At the DFT (r2SCAN) level, hexagonal Mg3PtAl3Sn2 in P-62m shows a volume of 19.9 Å³ per atom.

According to DFT (r2SCAN), tetragonal TaPd2Pt in I-4m2 has a volume of 15.3 Å³ per atom.

At the DFT (r2SCAN) level, monoclinic Mg5MnSe6 in C2/m shows a volume of 20.4 Å³ per atom.

According to r2SCAN+rVV10, cubic Cs2CdSnCl6 in Fm-3m has a volume of 31.0 Å³ per atom.

According to r2SCAN+rVV10, C17H14O6S in P-1 has a volume of 9.7 Å³ per atom.

At the DFT (r2SCAN) level, orthorhombic Zr3Ni2Zn9 in Immm shows a volume of 15.2 Å³ per atom.

According to r2SCAN+U, K5Pu3O12 in P-62m has a volume of 17.1 Å³ per atom.

According to r2SCAN+rVV10, monoclinic Cs3TlCl6 in P2_1/c has a volume of 36.4 Å³ per atom.